compound & symmetry & functional & remark & highest zone-center phonon frequency [cm⁻¹] \\
\hline
Cd4S2SeTe & I-4 & r²SCAN & without LO-TO splitting & 271 \\